According to r2SCAN+rVV10, C24H16Cl4Cu2FeN8 (#2) has an elastic constant (C44) of 14.4 GPa, an elastic constant (C55) of 4.4 GPa, an elastic constant (C66) of 6.5 GPa, an elastic constant (C14) of -7.0 GPa, an elastic constant (C15) of 0.7 GPa and an elastic constant (C16) of -0.4 GPa.